[transition-state theory on HSE06-D3(BJ)//r²SCAN+rVV10] amorphous Al₂O₃ with 7.2 OH/nm², MoCl5 adsorbed on a full inhibitor layer of (dimethylamino)trimethylsilane (bound by SiMe3(NMe2) + H* → SiC3H9* + C2H7N; 2.7 per nm²), less one molecule per cell,, in-plane cell area 1.11 nm², pressure of the gas 10 Pa (remark: not checked against measurements; one patch of a glass that a learned potential made; the slab has a lower form; with estimated vibrations): log₁₀ of the equilibrium fractional surface coverage of the undissociated molecule at 400 °C, reactions excluded = -1.3
[transition-state theory on optB88-vdW//r²SCAN+rVV10] bare TiSi₂ (C54) (001), HfCl4 adsorbed on a full inhibitor layer of ethanol (bound by EtOH → C2H5O* + H*; 5.1 per nm²), in-plane cell area 1.57 nm², pressure of the gas 10 Pa (remark: not checked against measurements; the slab has a lower form; with estimated vibrations): log₁₀ of the equilibrium fractional surface coverage of the undissociated molecule at 250 °C, reactions excluded = -9.0